{"formula": "monoclinic IrBS3", "sg": "No. 12", "xc": "DFT (r2SCAN)", "net spin moment [μB/atom]": 0.00}
{"formula": "rhombohedral Pt4Zr3", "sg": "No. 148", "xc": "DFT (r2SCAN)", "net spin moment [μB/atom]": 0.00}
{"formula": "Fe2F7", "sg": "Imma", "xc": "DFT (PBE)", "net spin moment [μB/atom]": 0.11}
{"formula": "tetragonal ReLa2O6", "sg": "No. 139", "xc": "DFT (PBE)", "net spin moment [μB/atom]": 0.04}
{"formula": "tetragonal MgB2O4", "sg": "No. 82", "xc": "r2SCAN+U", "net spin moment [μB/atom]": 0.00}
{"formula": "VOF", "sg": "Pmmn", "xc": "r2SCAN+rVV10", "net spin moment [μB/atom]": 0.00}
{"formula": "hexagonal BeScB", "sg": "No. 189", "xc": "DFT (PBE)", "net spin moment [μB/atom]": 0.00}
{"formula": "CoMn(TeO3)2", "sg": "Cm", "xc": "r2SCAN+U", "net spin moment [μB/atom]": 0.00}
{"formula": "orthorhombic VLiO2", "sg": "No. 63", "xc": "r2SCAN+U", "net spin moment [μB/atom]": 0.00}
{"formula": "orthorhombic MnLi2SiO4", "sg": "No. 36", "xc": "r2SCAN+U", "net spin moment [μB/atom]": 0.00}
{"formula": "Ra3(O2)F4", "sg": "Immm", "xc": "r2SCAN+rVV10", "net spin moment [μB/atom]": 0.00}
{"formula": "cubic GdCa3SbTe3", "sg": "No. 221", "xc": "DFT (r2SCAN)", "remark": "the magnetic order is undecided", "net spin moment [μB/atom]": 0.88}